Simulation summary

Cu (space group Fm-3m), Rh on Cu's site at the intrinsic stacking fault on (111) | r2SCAN (remark: not checked against measurements) | segregation energy at the site closest to the fault plane (negative = bound): 0.019 eV | minimum segregation energy among sites near the fault, negative if attractive: -0.011 eV
substitutional I at the Si site 3.0 Å below the Co/Si-terminated CoSi(100) surface | r2SCAN+rVV10 on rescaled rev-vdW-DF2 geometries (remark: the same calculation in rev-vdW-DF2 missed its lab check on pure metals; the slab may have a lower magnetic state) | E_seg (vs. equivalent site 4.4 Å deep, negative when this site is preferred): -0.45 eV
cubic W (space group Im-3m), Ag_W at the (112) CTB | r2SCAN (remark: not checked against measurements) | segregation energy at the site closest to the fault plane (negative = bound): -0.282 eV | minimum segregation energy among sites near the fault, negative if attractive: -0.621 eV
Cl substituting for one Ni atom at a depth of 1.4 Å in Al-terminated NiAl(100) | BEEF-vdW on rescaled rev-vdW-DF2 geometries (remark: the same calculation in rev-vdW-DF2 missed its lab check on pure metals; metastable, as the impurity lies over 1 eV lower away from the site) | E_seg (vs. equivalent site 4.3 Å deep, negative when this site is preferred): -0.39 eV
Ir (space group Fm-3m), Bi on Ir's site at the coherent twin boundary on (111) | r2SCAN (remark: not checked against measurements) | segregation energy at the site closest to the fault plane (negative = bound): -0.118 eV
cubic Au (space group Fm-3m), Ge_Au at the unstable stacking fault along the 1/6[11-2] slip path on (111) | r2SCAN (remark: not checked against measurements) | segregation energy at the site closest to the fault plane (negative = bound): -0.054 eV | change in fault energy per 1% of sites, estimated for a dilute random solid solution: -2.3 mJ/m²
cubic Ru (space group Fm-3m), Ru-site Ni at the (111) ISF | RPBE on r2SCAN geometries (remark: not checked against measurements) | segregation energy at the site closest to the fault plane (negative = bound): 0.205 eV | minimum segregation energy among sites near the fault, negative if attractive: -0.033 eV
Al3Sc (space group Pm-3m), Nb on Al's site at the antiphase boundary on (111), with a shift of 1/2[1-10] | RPBE on rescaled r2SCAN geometries (VASP) (remark: not checked against measurements) | segregation energy at the site closest to the fault plane (negative = bound): -0.119 eV | minimum segregation energy among sites near the fault, negative if attractive: -1.230 eV
cubic Si (space group Fd-3m), Si-site Zr at the (111) ISF, net charge 0 e | PBEsol on rescaled r2SCAN geometries (VASP) (remark: not checked against measurements; a lower structure may be missing) | segregation energy at the site closest to the fault plane (negative = bound): -0.554 eV | minimum segregation energy among sites near the fault, negative if attractive: -0.555 eV
cubic Mo (space group Im-3m), Li_Mo at the unstable stacking fault along the 1/2[1-11] slip path on (110) | PBEsol on r2SCAN geometries (remark: not checked against measurements) | segregation energy at the site closest to the fault plane (negative = bound): -0.394 eV
cubic InSb (space group F-43m), In-site Tl at the (111) ISF, net charge 0 e | HSE06 on r2SCAN geometries (VASP) (remark: not checked against measurements) | segregation energy at the site closest to the fault plane (negative = bound): 0.000 eV | minimum segregation energy among sites near the fault, negative if attractive: -0.004 eV
hexagonal SiC (space group P63mc), N substituting for C at the (0001) triple Shockley-type stacking fault, (5,3) in Zhdanov notation,, 4H polytype, Zhdanov notation read towards the Si face, charge state +1 | HSE06 on r2SCAN geometries (VASP) (remark: not checked against measurements; uncertain by about 0.01 eV from the potential step across the fault) | segregation energy (on the site nearest the fault plane, negative if bound, from the bulk's hexagonal site, from the side of the polar fault on which the guest's energy is lower): 0.242 eV | segregation energy (on the lowest site near the fault, negative if bound, from the bulk's hexagonal site, from the side of the polar fault on which the guest's energy is lower): 0.090 eV
As in place of one Ir atom 0.6 Å below the Si-terminated IrSi(011) surface, axes b < a < c, As relaxes off the site | r2SCAN+rVV10 on rescaled rev-vdW-DF2 geometries (remark: the same calculation in rev-vdW-DF2 missed its lab check on pure metals; reference state: a whole plane shifted sideways, so it may depend on the slab's size) | E_seg (vs. equivalent site 3.5 Å deep, negative when this site is preferred): -1.72 eV
hexagonal CdS (space group P63mc), sulfur vacancy at the (0001) I2 stacking fault, net charge 0 e | r2SCAN (remark: not checked against measurements) | segregation energy at the site closest to the fault plane (negative = bound): 0.019 eV | minimum segregation energy among sites near the fault, negative if attractive: -0.002 eV
AlN (space group P63mc), Fe on Al's site at the I1 stacking fault on (0001), charge 0 | HSE06 on r2SCAN geometries (remark: not checked against measurements) | segregation energy at the site closest to the fault plane (negative = bound): -0.035 eV | minimum segregation energy among sites near the fault, negative if attractive: -0.046 eV
cubic Nb (space group Im-3m), Re_Nb at the unstable stacking fault along the 1/2[1-11] slip path on (110) | r2SCAN (remark: not checked against measurements) | segregation energy at the site closest to the fault plane (negative = bound): 0.349 eV | minimum segregation energy among sites near the fault, negative if attractive: -0.005 eV | change in fault energy per 1% of sites, estimated for a dilute random solid solution: 17.8 mJ/m²
hexagonal GaN (space group P63mc), Y_Ga at the ESF on the (0001) plane, net charge 0 e | HSE06 on r2SCAN geometries (remark: not checked against measurements) | segregation energy at the site closest to the fault plane (negative = bound): 0.161 eV | minimum segregation energy among sites near the fault, negative if attractive: 0.011 eV
cubic RuAl (space group Pm-3m), Fe_Ru at the unstable stacking fault (USF) of the [001](110) slip system | PBEsol on r2SCAN geometries (remark: not checked against measurements; the reference site may not be converged; the straight path's top, though a path that relaxes sideways is lower) | segregation energy at the site closest to the fault plane (negative = bound): 0.018 eV | minimum segregation energy among sites near the fault, negative if attractive: -0.021 eV
Ag filling a single Ni vacancy 0.7 Å beneath the δ-Ni2Si(100) surface with Ni termination, axis convention b < a < c, Ag relaxes away from the substitutional site | r2SCAN+rVV10 on rescaled rev-vdW-DF2 geometries (remark: the same calculation in rev-vdW-DF2 missed its lab check on pure metals) | E_seg (vs. equivalent site 3.8 Å deep, negative when this site is preferred): -1.34 eV
cubic Pt (space group Fm-3m), He in an interstitial site at the intrinsic (111) stacking fault | r2SCAN (remark: not checked against measurements; may be too low, as whole planes slid) | segregation energy for the most stable site in the planar fault, with negative values meaning binding: -1.287 eV
GaP (space group F-43m), Al on Ga's site at the coherent twin boundary on (111), a rotation twin, charge 0 | HSE06 on r2SCAN geometries (VASP) (remark: not checked against measurements) | segregation energy at the site closest to the fault plane (negative = bound): 0.000 eV | minimum segregation energy among sites near the fault, negative if attractive: -0.008 eV
cubic Al (space group Fm-3m), Al-site Rh at the (111) ISF | RPBE on rescaled r2SCAN geometries (VASP) (remark: not checked against measurements; the reference site may not be converged) | segregation energy at the site closest to the fault plane (negative = bound): 0.090 eV | minimum segregation energy among sites near the fault, negative if attractive: -0.071 eV
cubic InAs (space group F-43m), interstitial copper at a (110) antiphase domain boundary, after a lateral shift from the ideal structure, charge state +1 | r2SCAN (remark: not checked against measurements) | segregation energy for the most stable site in the planar fault, with negative values meaning binding: -0.057 eV
cubic RhAl (space group Pm-3m), scandium on a rhodium site at an antiphase domain boundary lying on (110), 1/2[1-11] shift, after a sideways translation away from the ideal geometry | r2SCAN (remark: not checked against measurements) | segregation energy at the site closest to the fault plane (negative = bound): -1.142 eV
InP (space group F-43m), Mn on In's site at the antiphase boundary on (110), after sliding sideways from the ideal structure, charge -1 | PBEsol on r2SCAN geometries (remark: not checked against measurements) | segregation energy at the site closest to the fault plane (negative = bound): 0.289 eV | minimum segregation energy among sites near the fault, negative if attractive: -0.050 eV
hexagonal InN (space group P63mc), O solute atom at an N lattice site near the I1 SF on (0001), net charge +1 e | PBEsol on r2SCAN geometries (remark: not checked against measurements) | dopant segregation energy at the site closest to the fault plane, taken from the side of the polar fault with the lower dopant energy, negative values meaning segregation is favored: 0.085 eV | dopant segregation energy at the most favorable site near the fault, taken from the side of the polar fault with the lower dopant energy, negative values meaning segregation is favored: 0.004 eV
cubic Rh (space group Fm-3m), Rh-site W at the (111) ISF | r2SCAN (remark: not checked against measurements) | segregation energy at the site closest to the fault plane (negative = bound): -0.161 eV
Cl_Ti defect at a depth of 2.8 Å in Si/Ti-terminated C54-TiSi2(131), a < b < c setting, Cl relaxes off-site | BEEF-vdW on rescaled rev-vdW-DF2 geometries (remark: the same calculation in rev-vdW-DF2 missed its lab check on pure metals; metastable, as a structure with a displaced host atom lies over 1 eV lower; reference state: a host atom moved far off its site; reference state: metastable, as a structure with a displaced host atom lies lower) | E_seg (vs. equivalent site 4.6 Å deep, negative when this site is preferred): -0.20 eV